Computed values

Ti4HfSiN2 (P-6m2) | PBEsol+DMFT | largest lasting magnetic moment of any d shell in the paramagnetic regime: 0.129 μ_B | maximum short-time (τ = 0) d-shell moment: 1.562 μ_B | mass enhancement factor: 1.137
Zr4FeCu3 (No. 47) | PBEsol+DMFT | largest lasting magnetic moment of any d shell in the paramagnetic regime: 0.332 μ_B | maximum short-time (τ = 0) d-shell moment: 1.748 μ_B | mass enhancement factor: 1.099
Cd2CrAl3O8 (No. 166) | PBEsol+DMFT | largest lasting magnetic moment of any d shell in the paramagnetic regime: 2.968 μ_B | maximum short-time (τ = 0) d-shell moment: 3.098 μ_B
C2CuN2Se2 (No. 14), same cell size and shape as C2HgN2Se2 | PBEsol+DMFT | largest lasting magnetic moment of any d shell in the paramagnetic regime: 0.044 μ_B | maximum short-time (τ = 0) d-shell moment: 0.367 μ_B | mass enhancement factor: 1.008
Sc3CoGa3Ge2 (No. 189) | PBEsol+DMFT | largest lasting magnetic moment of any d shell in the paramagnetic regime: 0.088 μ_B | maximum short-time (τ = 0) d-shell moment: 1.389 μ_B | mass enhancement factor: 1.068
Cr2GaN (No. 194) | PBEsol+DMFT | largest lasting magnetic moment of any d shell in the paramagnetic regime: 2.128 μ_B | maximum short-time (τ = 0) d-shell moment: 2.782 μ_B
Hf3Zr3RhSb2 (P-62m) | PBEsol+DMFT | largest lasting magnetic moment of any d shell in the paramagnetic regime: 0.031 μ_B | maximum short-time (τ = 0) d-shell moment: 1.248 μ_B | mass enhancement factor: 1.006
inverse Heusler Fe2CoGe | PBEsol+DMFT | largest lasting magnetic moment of any d shell in the paramagnetic regime: 2.458 μ_B | maximum short-time (τ = 0) d-shell moment: 2.683 μ_B
Ni3InSnS2 (No. 166) | PBEsol+DMFT | largest lasting magnetic moment of any d shell in the paramagnetic regime: 0.051 μ_B | maximum short-time (τ = 0) d-shell moment: 0.982 μ_B | mass enhancement factor: 1.213
FePt5Zn4 (P4/mmm) | PBEsol+DMFT | largest lasting magnetic moment of any d shell in the paramagnetic regime: 2.709 μ_B | maximum short-time (τ = 0) d-shell moment: 2.877 μ_B
V4FeSe4 (No. 87), same cell size and shape as V4FeS4 | PBEsol+DMFT | largest lasting magnetic moment of any d shell in the paramagnetic regime: 2.235 μ_B | maximum short-time (τ = 0) d-shell moment: 2.590 μ_B
Mg2Sc2MnS6 (No. 12) | PBEsol+DMFT | largest lasting magnetic moment of any d shell in the paramagnetic regime: 4.749 μ_B | maximum short-time (τ = 0) d-shell moment: 4.775 μ_B
ReTiSe4 (No. 65) | PBEsol+DMFT | largest lasting magnetic moment of any d shell in the paramagnetic regime: 0.114 μ_B | maximum short-time (τ = 0) d-shell moment: 1.541 μ_B | mass enhancement factor: 1.035
Co4Ni3Ga (No. 139) | PBEsol+DMFT | largest lasting magnetic moment of any d shell in the paramagnetic regime: 0.881 μ_B | maximum short-time (τ = 0) d-shell moment: 1.614 μ_B | mass enhancement factor: 2.314
CrHfCN (No. 14) | PBEsol+DMFT | largest lasting magnetic moment of any d shell in the paramagnetic regime: 2.602 μ_B | maximum short-time (τ = 0) d-shell moment: 2.959 μ_B
pyrochlore Lu2V2O7, under 8 GPa | PBEsol+DMFT | largest lasting magnetic moment of any d shell in the paramagnetic regime: 0.977 μ_B | maximum short-time (τ = 0) d-shell moment: 1.522 μ_B
HfRhCoGa (No. 216), +1.2% [110]/[001] shear strain | PBEsol+DMFT | largest lasting magnetic moment of any d shell in the paramagnetic regime: 0.573 μ_B | maximum short-time (τ = 0) d-shell moment: 1.483 μ_B | mass enhancement factor: 1.760
Mn6ZnGe (No. 187) | PBEsol+DMFT | largest lasting magnetic moment of any d shell in the paramagnetic regime: 1.455 μ_B | maximum short-time (τ = 0) d-shell moment: 2.394 μ_B | mass enhancement factor: 3.200
BaVNiP2 (No. 119), +1% biaxial strain parallel to (001) | PBEsol+DMFT | largest lasting magnetic moment of any d shell in the paramagnetic regime: 0.773 μ_B | maximum short-time (τ = 0) d-shell moment: 2.001 μ_B | mass enhancement factor: 1.705
RuAl5 (No. 164) | PBEsol+DMFT | largest lasting magnetic moment of any d shell in the paramagnetic regime: 0.114 μ_B | maximum short-time (τ = 0) d-shell moment: 1.442 μ_B | mass enhancement factor: 1.072
YCo2Al2 (I4/mmm) | PBEsol+DMFT | largest lasting magnetic moment of any d shell in the paramagnetic regime: 0.199 μ_B | maximum short-time (τ = 0) d-shell moment: 1.408 μ_B | mass enhancement factor: 1.318
Ta2CrFe (No. 225) | PBEsol+DMFT | largest lasting magnetic moment of any d shell in the paramagnetic regime: 0.257 μ_B | maximum short-time (τ = 0) d-shell moment: 1.770 μ_B | mass enhancement factor: 1.286
Fe5CoNi6 (No. 71) | PBEsol+DMFT | largest lasting magnetic moment of any d shell in the paramagnetic regime: 2.321 μ_B | maximum short-time (τ = 0) d-shell moment: 2.631 μ_B
C15 TaCo2 (Fd-3m) | PBEsol+DMFT | largest lasting magnetic moment of any d shell in the paramagnetic regime: 0.263 μ_B | maximum short-time (τ = 0) d-shell moment: 1.499 μ_B | mass enhancement factor: 1.408